First-principles data

Formula	Space group	Functional	Result
BiSc2TeO8	Cmmm, orthorhombic	r2SCAN	wavelength at the reflectance minimum 610 nm; dip reflectivity R_dip 12 %
Ca2LuNbO6	P21/c, monoclinic	r2SCAN	compression modulus 157 GPa
Y2RuRh3Si4	P-4m2, tetragonal	r2SCAN	avg. Bader charge (Y) 1.78 e; avg. Bader charge (Ru) -1.12 e; avg. Bader charge (Rh) -1.13 e; avg. Bader charge (Si) 0.24 e
Mg2Rh4Zn2B	I4/mmm, tetragonal	r2SCAN	reflectance (λ = 450 nm) 46 %; reflectance (λ = 550 nm) 46 %; reflectance (λ = 633 nm) 55 %; reflectance (λ = 650 nm) 57 %
La4PTe3	I4/mmm	r²SCAN+rVV10	shear modulus 31.5 GPa; Young's modulus E 81.0 GPa; Poisson ratio 0.29; mass per unit volume 6.23 g/cm^3; B 63.1 GPa; universal anisotropy index A^U 2.8
Sn4AsSe6	Cc, monoclinic	r²SCAN+rVV10	plasma frequency 0.99 eV; rms band velocity at the Fermi level 1.73 ×10⁵ m/s; bulk resistivity × electron mean free path 92.8 ×10⁻¹⁶ Ω m²; minimum plasma frequency 0.63 eV; ħω_p (max) 1.27 eV; best-axis ρλ 62.7 ×10⁻¹⁶ Ω m²
RbBaPuCl6	P-31c, trigonal	r²SCAN+rVV10	energy separation to the next valence band of the same spin 0.00 eV; separation of the valence-band edges of the two spin channels 2.54 eV
EuAg5	P6/mmm	r2SCAN	log-log slope of magnetic moment versus volume -0.03; B 72.6 GPa
ordered LaSe0.75S0.25	Pm-3m, cubic	r²SCAN+rVV10	compression modulus 78 GPa
Cs2KSmCl6	Fm-3m, cubic	r²SCAN+rVV10	mean atomic volume 35.0 Å^3/atom
Ba3Sr3As2P4	P-62m, hexagonal	r²SCAN+rVV10	Sr NQCC (absolute value) 17.0 MHz; highest nuclear quadrupole resonance frequency of strontium 2.82 MHz; As-site V_zz 26.2 ×10²¹ V/m²; EFG asymmetry (As) 0.00; As NQCC (absolute value) 197 MHz; highest nuclear quadrupole resonance frequency of arsenic 98.5 MHz
TaSiAs	P4/nmm	r2SCAN	As-site V_zz 1.92 ×10²¹ V/m²; EFG asymmetry (As) 0.00; As NQCC (absolute value) 14.4 MHz; highest nuclear quadrupole resonance frequency of arsenic 7.21 MHz
La3PdAg2	Cmmm, orthorhombic	r2SCAN	elastic tensor component C11 76.6 GPa; elastic tensor component C12 50.8 GPa; elastic tensor component C13 47.9 GPa; elastic tensor component C22 83.0 GPa; elastic tensor component C23 52.2 GPa; elastic tensor component C33 83.8 GPa
BaSr2Au2	P4/mbm, tetragonal	r2SCAN	Sr NQCC (absolute value) 30.7 MHz; highest nuclear quadrupole resonance frequency of strontium 5.11 MHz
InNbB2O6	Pmn21, orthorhombic	r²SCAN shifted to the HSE06 gap	optical absorption edge at 1 μm⁻¹ (direct transitions only) 3.57 eV; calculated optical absorption onset relative to E_g 0.31 eV; optical absorption edge at 10 μm⁻¹ (direct transitions only) 3.71 eV; coefficient of direct absorption for 589 nm light 0.00 per μm; limiting efficiency of a 0.5-micrometre-thick solar cell based on the direct absorption spectrum 1.1 %
C13H21NO2	P-1, triclinic	r²SCAN+rVV10	dE_g/dP -22.6 meV/GPa; calculated bandgap volume deformation potential α_V 0.25 eV; calculated volume deformation potential of the minimum direct band gap -0.09 eV; B 11.0 GPa
Zr2CN	R-3m	r2SCAN	DOS at the Fermi level 0.25 per eV per atom
CaMgBe2H8	P-3, trigonal	r2SCAN	average volume of calcium atoms by Bader partitioning 13.3 Å^3; average volume of magnesium atoms by Bader partitioning 5.7 Å^3; average volume of beryllium atoms by Bader partitioning 2.1 Å^3; average volume of hydrogen atoms by Bader partitioning 11.0 Å^3
Pd2GaTe3	P-3m1, trigonal	r²SCAN+rVV10	average volume of palladium atoms by Bader partitioning 19.1 Å^3; average volume of gallium atoms by Bader partitioning 19.3 Å^3; average volume of tellurium atoms by Bader partitioning 28.0 Å^3
GdBe3As3	R-3, rhombohedral	r2SCAN	electron effective mass 0.48 m₀
CaAl2	Imma	r2SCAN	closest Al–Al contact distance 2.70 Å; nearest-neighbour bond length d(Ca–Al) 3.16 Å
Li2CeLuF8	I-4, tetragonal	r²SCAN+U	calculated lowest direct bandgap 2.08 eV
CoRh2Te2	Ibam, orthorhombic	r2SCAN	plasma frequency 2.70 eV; rms band velocity at the Fermi level 2.81 ×10⁵ m/s; bulk resistivity × electron mean free path 22.2 ×10⁻¹⁶ Ω m²; minimum plasma frequency 2.34 eV; ħω_p (max) 3.30 eV; best-axis ρλ 15.5 ×10⁻¹⁶ Ω m²
Na2MnGeSe4	I-4	r²SCAN+rVV10	energy separation to the next valence band of the same spin 0.46 eV